Calculated properties

compound & system & functional & remark & Co 2p3/2 BE (vs. E_F, one-point calibration to experiment) [eV] \\
\hline
adsorbate-free Co(0001) & surface Co atom (bonded to 9 Co, and to S of the adsorbate; 0.1 Å above the adsorbate-free surface's top heavy atom; one of 3 alike) beside reacted COS (split into CO (on Co) and S (on Co)), coverage 1.19 per nm² & r²SCAN ΔSCF on r²SCAN+rVV10 geometries & its lab check passed, but had no case like this; its calibration, in a metal, may not carry over; other products may be lower; about the mean of a spin-split line & 778.33 \\
CoSi2(111) (bare, Si-Co-Si termination) & surface Co atom (bonded to 7 Si, and to I and Ti of the adsorbate; 0.4 Å below the adsorbate-free surface's top heavy atom; one of 2 alike) beside reacted TiI4 (split into I3Ti (on Co and Si) and I (on Co and Si)), coverage 0.91 per nm² & RPBE ΔSCF on r²SCAN+rVV10 geometries & its lab check passed, but had no case like this; its calibration, in a metal, may not carry over; other products may be lower & 778.48 \\